- bare Rh(111) slab, intact adsorbed MeSH, coverage 1.01 per nm²: r2SCAN on r2SCAN+rVV10 geometries (remark: at best metastable, as a reacted form is lower) work function after adsorption 4.05 eV
- bare (010) surface of NiSi (space group Pnma, b < a and b < c), intact adsorbed pyrrole, coverage 0.89 per nm²: r2SCAN on r2SCAN+rVV10 geometries (remark: the thin slab distorts; the surface is metastable, as it has a lower form) work function after adsorption 3.67 eV
- bare Pt(111) slab, adsorbed product of the step OMe* → O* + CH3* (earlier: OMe is adsorbed alone), coverage 0.94 per nm²: r2SCAN on r2SCAN+rVV10 geometries (remark: the program warned about the relaxation's electronic state; the product may have lower forms) work function after adsorption 5.50 eV
- TiN(111) with a mixed O/OH termination (O:OH = 2:1) filling all sites of the next N layer, adsorbed product of the step O-H* + ZnEt2 → O-ZnEt* + C2H6, coverage 1.08 per nm²: r2SCAN on r2SCAN+rVV10 geometries (remark: an idealized termination; the product may have lower forms) work function after adsorption 3.79 eV
- bare Co(0001) slab, intact adsorbed AlMe2Cl, coverage 1.19 per nm²: r2SCAN on r2SCAN+rVV10 geometries (remark: partly dissociated, with a bond stretched by over 18%; at best metastable, as a reacted form is lower) work function after adsorption 4.46 eV